ordered Hf$_{0.5}$Zr$_{0.5}$O$_2$ (space group Pc, No. 7), F–vacancy defect pair (F$_{\mathrm{O}}$–v$_{\mathrm{O}}$), polar orthorhombic phase, Hf and Zr in alternate (001) planes, charge 0, spin 1/2, on the O site with 2 Hf and 1 Zr at a mean 2.11 Å and the O site with 2 Hf and 2 Zr at a mean 2.19 Å, about C1 symmetry, nucleus: Zr with 6 O at 2.05 to 2.27 Å, 3.53 Å from the atom with the most spin by r2SCAN on HSE06 geometries (remark: hardly checked against measurements for such a metal; much of the isotropic part may be the PAW potential's error; the isotropic part is numerically unsure by about 3 MHz; the orbital term is left out, and may be large; the isotropic part lacks core polarization; in a test radical the isotropic part was over 25% off the all-electron value) -> isotropic component of the ⁹¹Zr hyperfine tensor -20.4 MHz